Simulation summary

Task: estimate the rev-vdW-DF2 result for SiH$_3$_ad on the Si termination of tetragonal MoSi$_2$(112) already bearing F adatoms at an areal density of 9.7 nm⁻² (1.24 nm² surface supercell) (remark: the surface itself rearranges; may include a further rebuilding of the surface).
Answer: shortest bond from adsorbate Si to surface Si 2.51 Å, closest Si(ads)–Mo(surf) contact 2.62 Å, closest H(ads)–Si(surf) contact 1.79 Å and r$_{max}$(Si–H), adsorbate-internal bonds 1.62 Å

Task: estimate the PBEsol on rescaled r²SCAN geometries result for Ar bound to the Si vacancy in cubic Mo$_3$Si (Pm$\bar{3}$n, no. 223) (remark: not checked against measurements; the small cell strains the interstitial, raising its energy).
Answer: common logarithm of the vacancy content per matrix atom that puts half of the Ar in Ar–vacancy complexes at 100 °C -91.5, common logarithm of the vacancy content per matrix atom that puts half of the Ar in Ar–vacancy complexes at 400 °C -51.3 and common logarithm of the vacancy content per matrix atom that puts half of the Ar in Ar–vacancy complexes at 800 °C -32.7

Q: What does DFT-r2SCAN give for an O atom (bonded to 2 In and 1 Ga; to 3 In and 1 Ga without the defect; 3.02 Å from the defect) at an O vacancy holding one H (charge -1; as H on metal; the missing O was bonded to 2 In and 1 Ga; nearest metals In at 1.6 Å, Ga at 1.8 Å, In at 2.2 Å, In at 3.5 Å and In at 3.5 Å) in amorphous InGaO_x (In/Ga = 2/1) (remark: not checked against measurements; a learned potential made the glass; it may ionize in a larger cell; metals trap two of the electrons, and in HSE06 such forms are almost never as stable as charge +1; without the cell's charged background, about 0.2 eV higher per unit of positive charge; with the core hole its sign may differ)?
A: The ΔE$_B$(O 1s, initial state) with respect to the pristine-film O average is 0.23 eV and the defect-induced initial-state shift in the O 1s binding energy of the same atom is -0.34 eV.

Q: What does rev-vdW-DF2 give for the reaction CoCp2* → Co(cyclo[CCHCHCHCH])(Cp)* + H* on Co/Si-terminated CoSi(100) precovered with 2.6 N(CH3)2 per nm² (1.56 nm² surface supercell)?
A: The breaking C-H bond distance at the TS is 1.53 Å, the magnitude of the imaginary vibrational wavenumber at the saddle point, slab kept rigid is 670 cm-1, the Bader charge on the adsorbate in the transition state (net) is 0.12 e and the change in forward activation energy on including zero-point energy is -0.12 eV.

Q: What does DFT-HSE06 give for an In vacancy near the pseudomorphic In$_{0.5}$Ga$_{0.5}$As/InP(001) interface (2.2 Å inside the In$_{0.5}$Ga$_{0.5}$As layer from interface no. 1, 4-fold As coordination) (remark: one site in one model; one charge is only metastable; a nearby site is lower; a lower state of another sort isn't counted; the defect moves or rebonds away from this site; this method missed its lab check)?
A: The +1/-3 CTL relative to the In$_{0.5}$Ga$_{0.5}$As VBM is 0.56 eV, the E$_{CBM}$(In$_{0.5}$Ga$_{0.5}$As) − ε(+1/-3) is -0.04 eV, the +1/-3 CTL relative to the InP VBM is 1.02 eV and the E$_{CBM}$(InP) − ε(+1/-3) is 0.30 eV.

Q: What does r²SCAN on r²SCAN+rVV10 geometries give for intact adsorbed GaCl3 on clean (010) face of orthorhombic NiSi (Pnma, shortest axis b) (surface coverage 0.89 nm⁻²) (remark: the thin slab distorts; the surface is metastable, as it has a lower form; partly dissociated, with a bond stretched by over 18%; at best metastable, as a reacted form is lower)?
A: The WF after adsorption is 5.39 eV.

Q: What does ωB97M-V//ωB97X-D3(BJ) give for gaseous B(tBu)2 (name: bis(tert-butyl)boron) (remark: not checked against measurements)?
A: The adiabatic ionization energy is 5.37 eV.

Task: estimate the r²SCAN+rVV10 result for rock salt GaN with Li on 16.7% of the cation sites and Nb on 16.7% of the cation sites (stress-free, one quasi-random Ga32Li8Nb8N48 cell).
Answer: unit-cell volume per cation site 19.43 Å³

Q: What does rev-vdW-DF2//r²SCAN+rVV10 give for initially clean amorphous InGaZnO$_4$ with 3.4 O atoms per nm² each replaced by 2 F (surface unit cell of 1.16 nm²) (remark: a rebuilt layer, which a real surface needn't reach; one patch of a glass that a learned potential made)?
A: The shift of the vacuum level from the unmodified surface, relative to the potential deep in the slab is 0.67 eV.

Q: What does r²SCAN molecular dynamics give for the recoil ejection of HfF from the surface of surface of amorphous HfO$_2$, initially bare, where 7.5 O per nm² are each replaced by 2 F (HfF given 15.19 eV along the outward surface normal as one unit, bound by 1 Hf-O and 5 Hf-F bonds, Hf 2.21 Å beneath the top atom, 1.19 nm² cell, T = 0 K, one MD run, leaving fragment counted as the kicked atoms and any ligands that stayed on them, without those that detached) (remark: may be off, as the trajectory didn't conserve energy well; a learned potential made the glass)?
A: The sum of the atomic-sphere magnetic moments of the departing fragment at 14.75 fs is 0.00 μ_B, the sum of the atomic-sphere magnetic moments of the departing fragment at 27.58 fs is 0.00 μ_B, the sum of the atomic-sphere magnetic moments of the departing fragment at 46.87 fs is 0.00 μ_B, the sum of the atomic-sphere magnetic moments of the departing fragment at 65.16 fs is 0.00 μ_B, the sum of the atomic-sphere magnetic moments of the departing fragment at 87.57 fs is 0.00 μ_B and the sum of the atomic-sphere magnetic moments of the departing fragment at 116.18 fs is 0.00 μ_B.

Q: What does r²SCAN-D4//ωB97X-D3(BJ) give for the gas-phase dissociative ionization e⁻ + MnCp(C2Me2)(CO) → MnCp(CO)⁺ + MeC≡CMe + 2 e⁻ (C2Me2: 2-butyne) (remark: not checked against measurements; a ground state's spin is unsure)?
A: The reaction threshold energy from thermochemistry at 0 K is 7.95 eV.

Q: What does transition-state theory on ωB97M-V//r²SCAN+rVV10 give for the reaction SiH4(g) → SiH3* + H* (dissociative adsorption; SiH3 goes to the Sb atom and H to the Al atom) at two bonded surface atoms (bare Al and bare Sb) on AlSb(110) clean surface (surface cell area 1.61 nm²) (remark: r2SCAN+rVV10 missed its lab check on barriers)?
A: The log10 of the rate in s⁻¹ per unoccupied site for gas-phase reactant at 1 Torr crossing the barrier at 400 °C is -3.7, the log10 of the rate in s⁻¹ per unoccupied site for gas-phase reactant at 1 Torr crossing the barrier at 550 °C is -2.4, the log10 of the rate in s⁻¹ per unoccupied site for gas-phase reactant at 1 Torr crossing the barrier at 700 °C is -1.5, the log10 k (s⁻¹) for barrier crossing from the adsorbed state, 400 °C is 2.6, the log10 k (s⁻¹) for barrier crossing from the adsorbed state, 550 °C is 4.3 and the log10 k (s⁻¹) for barrier crossing from the adsorbed state, 700 °C is 5.5.